DFT results

When Cr2ReMoO12 (space group Pm) is calculated with rev-vdW-DF2, the energy of mixing ΔE_mix (reference states: CrMoO6 and CrReO6, both in space group P21/m) is -1.798 meV atom⁻¹.